Compound & Space group & Case & Functional & Remark & Result \\
\hline
C$_{12}$H$_{10}$Cl$_2$HgN$_2$O$_4$ & No. 2 & - & DSH & - & calculated smallest direct gap 5.363 eV \\
SnGe2SiO8 & Cmmm & -1.6% uniaxial strain along [010] & r2SCAN meta-GGA & - & CBM effective mass 0.28 mₑ \\
NbO$_6$PbSn$_2$ & No. 99 & - & DFT (PBEsol) & - & N(E) within ~0.2 eV of E$_F$ 0.164 states/eV per atom \\
Au$_6$In$_5$ & No. 12 & - & BLYP & - & N(E) within ~0.4 eV of E$_F$ 0.338 states/eV per atom \\
ordered Na$_{0.5}$Li$_{0.5}$NbSe$_2$ & No. 164 & - & PBEsol+DMFT & - & largest long-lived d-shell local moment in the paramagnetic state 0.077 Bohr magnetons; maximum instantaneous local moment of a d shell 1.686 Bohr magnetons \\
ordered Cu$_3$VS$_2$Te$_{0.5}$Se$_{1.5}$ & No. 8 & - & DFT (PBEsol) & doubtful & CBM effective mass 1.46 mₑ \\
AgFe$_2$S$_4$ & No. 227 & - & HSE12s & not the ground state & magnetic moment 0.71 μB/atom \\
LaBi2 & Cmce & - & DFT (PBEsol) & - & V/N 31.8 Å³ per atom \\